## diamond cubic silicon (Fd-3m), Cd_Si, charge +1, spin 3/2, about Td symmetry, nucleus: Si with 3 Si at 2.33 Å and 1 Cd at 2.58 Å, 2.58 Å from the atom with the most spin, mean of 4 alike
HSE06 hybrid DFT results
remark: the isotropic part lacks core polarization
²⁹Si principal hyperfine coupling constant (smallest in magnitude): -5.45 MHz
²⁹Si A-tensor principal component of second-largest magnitude: -5.45 MHz
²⁹Si A-tensor eigenvalue of greatest magnitude: -42.1 MHz

## I⁻ production by DEA to gas-phase SiFClI2 with SiFClI as the neutral fragment
CCSD(T)//ωB97X-D3(BJ) results
remark: not checked against measurements
thermochemical threshold at 0 K: 0.11 eV

## MgO in the B1 (NaCl) phase, (111) film clamped to the lattice of VN, space group R-3m, pseudocubic axes a ≤ b ≤ c
PBEsol on r2SCAN+rVV10 geometries results
remark: this method missed its lab check
ε∞,aa: 3.11
ε^∞_bb: 3.11
high-frequency dielectric constant along c: 3.11

## the gas-phase dissociation W(CO)(NO)⁺ → W(NO) + CO⁺
ωB97M-V//ωB97X-D3(BJ) results
remark: not checked against measurements; a ground state's spin is unsure; spin-contaminated
dissociation energy (T = 0 K): 8.45 eV

## I⁻ production by DEA to gas-phase PtI4 with PtI3 as the neutral fragment
B2GP-PLYP-D3(BJ)//ωB97X-D3(BJ) results
remark: not checked against measurements
thermochemical threshold at 0 K: -1.62 eV

## reaction of [Pt(H2O)4]²⁺ with C3H3N2⁻ in water to give [Pt(C3H4N2)(OH)(H2O)2]⁺ and H2O, ligand, in any protonation state: pyrazole
ωB97M-V/C-PCM//B3LYP-D4 with no outer waters results
remark: the same calculation in ωB97M-V/SMD missed its lab check
log10 of the stability constant at 25 °C: 40.7

## the gas-phase dissociative electron attachment e⁻ + AlCl2(NC4H8) → AlCl2 + NC4H8⁻, ligand: pyrrolidino
r2SCAN-D4//ωB97X-D3(BJ) results
remark: not checked against measurements
thermochemical threshold at 0 K: 3.18 eV

## a-Ga-Zn-O (cation ratio Ga:Zn = 2:1), Zn atom (bonded to 4 O; 3.37 Å from the defect) at an O vacancy (charge +2; the missing O was bonded to 3 Ga; nearest metals Ga at 2.2 Å, Ga at 2.2 Å, Ga at 2.8 Å, Ga at 3.3 Å and Zn at 3.4 Å)
r2SCAN meta-GGA results
remark: not checked against measurements; a learned potential made the glass; includes a lasting rearrangement of the glass; without the cell's charged background, about 0.2 eV higher per unit of positive charge; with the core hole its sign may differ
initial-state zinc 1s core-electron binding energy minus its mean value in the film without defects: -0.01 eV
initial-state contribution to the Zn 1s binding energy shift, referenced to the same atom with no defect present: -0.10 eV

## a shorted capacitor of polar (Pca21) Hf0.5Zr0.5O2 (001) between Si-ended CoSi2(001) electrodes, 16 cation planes thick, ordered alloy, fluorite-type CoSi2 strained to fit the film, abrupt single-domain model, polarization counted from cubic fluorite
PBEsol with a finer k-mesh on r2SCAN+rVV10 geometries results
remark: the same calculation in r2SCAN+rVV10 missed its lab check; the electrode is strained by up to 5.1%; includes any change in the interface's bonding
Φn(P away from electrode) − Φn(P toward electrode): 0.01 eV

## monoclinic ZrO2 (P21/c), Mo on Zr's site, net spin 0 μB at charge +2 and 1 μB at charge +1
DD-r2SCAN results
remark: the host also self-traps holes; such values missed their lab check
PL band width W(0 K) for hole capture by the +1 state: 0.53 eV

## transition structure for gas-phase silyl-group transfer between MoO2F2 and SiH2Cl2 to form MoO2(SiHCl2)F and HF, singlet reaction channel
ωB97X-D3(BJ) results
forming H–F bond length: 1.16 Å
Mayer bond index for the forming H-F bond: 0.44

## aqueous cleavage of the Ge-O bond of Ge(GeH3)3-OGeH3 (a cluster model of germanium's native oxide) by OH⁻, 3 additional explicit H₂O, etchant at 1 mol L⁻¹, associative reaction path
ωB97M-V/SMD//B3LYP-D4 results
remark: this method missed its lab check; rough, as its top isn't a saddle
gas-phase electronic energy component of the Gibbs free energy of activation at 25 °C: -81.2 kJ mol⁻¹
continuum solvation term of the activation Gibbs energy ΔG‡ at 25 °C: 52.3 kJ mol⁻¹
zero-point energy contribution to the Gibbs free energy of activation at 25 °C: 7.4 kJ mol⁻¹
thermal enthalpy contribution to ΔG‡ at 25 °C: -0.1 kJ mol⁻¹
−TΔS contribution to ΔG‡ at 25 °C: 56.3 kJ mol⁻¹

## aqueous-phase Ge–Ge cleavage reaction of GeH2(OH)-GeH3 (a cluster model for Ge) with HF, 3 additional explicit H₂O, etchant at 1 mol L⁻¹, associative reaction path
PBE0-D3(BJ)/SMD//B3LYP-D4 results
remark: this method missed its lab check; ωB97M-V's barriers for Ge and SiGe are far above those from measured etch rates
Gibbs free energy of activation ΔG‡ at 25 °C for the greatest climb from the reactants or any previously reached minimum: 139.5 kJ mol⁻¹
log10 of the pseudo-first-order Eyring rate constant per bond in s⁻¹ at 25 °C and 1 mol/L etchant: -11.7

## polar orthorhombic ZrO2 doped with 6.25% Al (cation-site basis) with both compensating (1.56%) and uncompensated (3.12%) vacancies on the O sites, fully relaxed, single Zr30Al2O61 SQS
HSE06 hybrid DFT results
remark: not checked against measurements
K_VRH: 201 GPa
polycrystalline shear modulus in the Hill approximation: 90 GPa

## an isolated pair of neutral F and K atoms, lowest electronic state found, relative to the separate atoms
scalar-relativistic LDA results
remark: not checked against measurements
interatomic potential energy U(r) at r = 0.9 Å: 47.66 eV
interatomic potential energy U(r) at r = 1 Å: 29.03 eV
interatomic potential energy U(r) at r = 1.1 Å: 18.04 eV
interatomic potential energy U(r) at r = 1.2 Å: 10.87 eV
interatomic potential energy U(r) at r = 1.3 Å: 5.647 eV
interatomic potential energy U(r) at r = 1.4 Å: 1.725 eV

## a-SiO2 (4.1 Si-CH3/nm²), N atom (in a molecule with no bond to the surface; bonded to H, C and N; donating an H bond to O) of intact adsorbed 1,2,4-triazole, coverage 0.69 × 10¹⁴ cm⁻²
PBEsol ΔSCF on r2SCAN+rVV10 geometries results
remark: its lab check passed, but had no case like this; one small patch, and a learned potential made the glass
N 1s XPS peak position on a binding-energy scale zeroed at the adsorbate-free surface's vacuum level and calibrated with one measured line: 405.71 eV

## 4H-SiC(0001), with one H on each top Si atom, after adsorbing 6.1 H per nm², simulation cell with a 0.98 nm² cross-section parallel to the surface
HSE06//r2SCAN+rVV10 results
remark: a rebuilt layer, which a real surface needn't reach; on the hexagonally stacked one of this polytype's two terraces; r2SCAN+rVV10 missed its lab check on level shifts
E_HOMO of the slab's top half (vs. vacuum level): -6.24 eV
LUMO level of the upper half of the slab relative to vacuum: -2.87 eV

## reaction [Sc(H2O)7]³⁺ + C5H7O2⁻ ⇌ [Sc(C5H7O2)(H2O)5]²⁺ + 2 H2O in aqueous solution, ligand, in any protonation state: acetylacetonate
ωB97M-V/SMD//B3LYP-D4 with 12 explicit outer waters results
remark: this method missed its lab check; the method's mean absolute error on like measurements is 1.8 log units
log10 of the stability constant at 25 °C: 10.6
standard Gibbs free energy change for the reaction at 25 °C: -60.6 kJ mol⁻¹

## wurtzite-structured GaN(0001) thin film with tungsten-terminated WN(0001) top and bottom electrodes shorted together, 8 cation planes thick, NiAs-type WN strained to fit the film, single domain
HSE06 band edges on the r2SCAN+rVV10 line-up results
remark: this method missed its lab check; an interface reacted; carriers spilled into the film in r2SCAN+rVV10, so barriers and fields reflect a pinned band edge, not the interface; in GaN, electron barriers came out too high and hole barriers too low
electron barrier height for polarization directed away from the interface: -0.02 eV
Schottky barrier for electrons ΦBn (P toward the contact): 0.64 eV
hole SBH at the interface on the tail side of the polarization vector: 3.25 eV
Φp (P pointing toward the interface): 2.60 eV

## Si on the Ni site at the (101) twin boundary in MnP-type NiSi, antisite atoms at a planar density of 1 per 1.01 nm²
GGA-PBEsol results
remark: not checked against measurements; the antisite atom relaxes over 1 Å off that site
solute segregation energy to the energetically preferred site from a substitutional site in bulk NiSi (negative if bound): -1.85 eV

## initially bare amorphous Al2O3, after replacing 2.7 O per nm² by 2 F each, reaction O(surface) + F2(g) → 2 F(surface) + 1/2 O2(g), 1.11 nm² cell
rev-vdW-DF2//r2SCAN+rVV10 results
remark: not checked against measurements; a rebuilt layer, which a real surface needn't reach; one patch of a glass that a learned potential made; the slab may be too thin
integral reaction energy at this coverage, averaged from zero coverage: -5.36 eV

## CH2CH/Ru(0001)
rev-vdW-DF2 results
nearest surface Ru distance from adsorbate C: 2.04 Å
nearest surface Ru distance from adsorbate H: 1.86 Å
longest intra-adsorbate C-H bond length: 1.20 Å
internal C-C bond length of the adsorbate: 1.43 Å

## a-In-Ga-O (cation ratio In:Ga = 3:1), O atom (bonded to 2 In and 1 Ga; 3.04 Å from the defect) at an O vacancy holding one H (charge +1; as H on metal; the missing O was bonded to 1 In and 2 Ga; nearest metals Ga at 1.8 Å, Ga at 2.2 Å, In at 2.3 Å, In at 3.2 Å and Ga at 3.2 Å)
HSE06 on r2SCAN geometries results
remark: such values missed their lab check; a learned potential made the glass
nuclear quadrupole coupling constant C_Q of ¹⁷O: 5.48 MHz

## wurtzite AlN with B on 8.33% of the cation sites, (0001) film at 0% biaxial strain, one quasi-random Al44B4N48 cell, single domain
DFT-LDA results
remark: the same calculation in r2SCAN+rVV10 missed its lab check
substrate-clamped piezoelectric constant d33,f in the out-of-plane direction: 4.11 pm/V